{"compound": "hexagonal ZnAuHf4C2", "space_group": "P-6m2, #187", "system": "neutral vacancy on the Hf sublattice (site 1 of 2), 32-site supercell, all Δμ = 0 relative to the elemental phases", "method": "PET-OMAD-S (machine-learned potential)", "formation enthalpy [eV]": 4.81}
{"compound": "BaNi4O8", "space_group": "R-3m", "system": "Mn substituting for Ni (site 1 of 2), 1 in 8", "method": "HSE06 hybrid DFT", "total spin moment ms of the cell [μB]": 7}
{"compound": "Sr3Sc2Cu2O5Se2", "space_group": "I4/mmm", "system": "neutral Cu vacancy, 28-atom cell, from the pure elements", "method": "r2SCAN+D3(BJ)-ATM", "formation enthalpy [eV]": 0.21}
{"compound": "trigonal AlInN2", "space_group": "P3m1, #156", "method": "DD-r2SCANH", "calculated width of the largest electronic gap close to EF [eV]": 2.411, "calculated energy of the lowest unoccupied state relative to the highest occupied state [eV]": 2.411, "experimental value": "Al0.5In0.5N (alloy, wurtzite, P63mc): optical gap = 2.56 eV (film, sputtered on sapphire, degenerate n-type 10^20-10^21 cm-3, Burstein-Moss shifted)"}
{"compound": "(010) orthorhombic Mg2BaS3 surface", "space_group": "Immm, #71", "system": "d_slab = 10.3 Å", "method": "r2SCAN meta-GGA", "E_vac − E_CBM [eV]": 2.63}
{"compound": "SnTiS3Se", "system": "neutral vacancy on the S sublattice (site 4 of 6) in a sheet, supercell of 36 atoms", "method": "r2SCAN meta-GGA", "total spin moment ms of the cell [μB]": 2, "largest local magnetic moment (spin contribution) [μB]": 0.619}
{"compound": "Ag2AlF5", "system": "(010) film, about 14 Å thick (on the ordered crystal's own axes), with H for the outermost F", "method": "HSE06 hybrid DFT", "calculated electronic band gap [eV]": 2.54}
{"compound": "trigonal Ge7SiC4", "space_group": "P3m1, #156", "system": "neutral vacancy on the C sublattice (site 4 of 4), supercell of 36 atoms", "method": "BEEF-vdW", "density of states within about 0.4 eV of the Fermi energy [states/eV per atom]": 0.218}